DFT results

| Compound | Space group | Method | Minimum optical phonon frequency ω_min at the Γ point (imaginary modes negative) [cm-1] |
|---|---|---|---|
| TiTa8 | I4/mmm | EAM (force field) | 64.96 |
| HfZr4Se10 | C2/m | rVV10 | 34.24 |
| tetragonal YSc₂ZrSb₂ | I4mm | MACE-MPA-0 (machine-learned potential) | 70.97 |
| Fe2Pt3 | Fdd2 | MEAM (force field) | 87.48 |
| Pt4Cu5Ge | P-1 | GGA-PBEsol | 70.79 |
| monoclinic VMo₂ | C2/m | PET-MAD-S 1.6 (machine-learned potential) | 174.2 |
| tetragonal Ag₂CuSnSe₄ | I4̄2m | SevenNet-l3i5 (machine-learned potential) | 31.39 |
| orthorhombic Zr₂Ag₄Zn₃ | Fmmm | GGA-PBEsol | 62.45 |
| monoclinic Ca₂Ir₂Al₃ | C2/m | GGA-PBEsol | 79.81 |
| tetragonal Ba₂AuO₄ | I4/mmm | GGA-PBEsol | 84.66 |
| trigonal Ag₈Cu | P3̄1m | SevenNet-l3i5 (machine-learned potential) | 56.76 |
| KTl2Br3 | Immm | GGA-PBEsol | 26.77 |
| trigonal CsKNa₂Te₂ | P3̄m1 | MACE-MPA-0 (machine-learned potential) | 38.26 |
| trigonal Sc₃Pt₂ | P3̄m1 | GGA-PBEsol | 95.33 |
| ScZn2 | P6/mmm | PET-OMAD-S (machine-learned potential) | 116.0 |
| tetragonal LaAg₂Sn₂ | I4/mmm | GGA-PBEsol | 15.19 |
| tetragonal Ir₄Zn₅ | I4/mmm | GGA-PBEsol | 96.17 |
| Fe5As | Cmmm | GGA-PBEsol | 97.71 |
| trigonal Zr₃Ta₂AlC₂ | P3m1 | SevenNet-0 (machine-learned potential) | 39.95 |
| Hf2Ir | I4/mmm | MACE-MPA-0 (machine-learned potential) | 93.95 |
| tetragonal TaFePt₂ | I4/mmm | MACE-MPA-0 (machine-learned potential) | 110.6 |
| trigonal SrMgZn₂Ge₂ | P3̄m1 | PET-OMat-S (machine-learned potential) | 49.09 |
| trigonal Y₃PTe₂ | P3̄m1 | GGA-PBEsol | 88.02 |
| trigonal Ca₂Cu₃ | P3̄m1 | GGA-PBEsol | 84.82 |
| tetragonal BeZnS₂ | I4̄2d | PET-OMat-S+D3(BJ) (machine-learned potential) | 111.4 |
| tetragonal CsCdAs | P4/nmm | GGA-PBEsol | 38.67 |
| Ba4Bi2S | C2/m | GGA-PBEsol | 39.18 |
| tetragonal LaAu₄ | I4/mmm | GGA-PBEsol | 14.62 |
| tetragonal VCo₄Al₅ | P4/mmm | SevenNet-0 (machine-learned potential) | 78.60 |
| monoclinic VB₃ | C2/m | PET-OMat-S (machine-learned potential) | 316.0 |
| trigonal ordered Rb₀.₅K₂.₅As | P3m1 | PET-OMAD-S (machine-learned potential) | 42.30 |
| orthorhombic CaInClBr₂ | Cmcm | PET-OMAD-S (machine-learned potential) | 32.49 |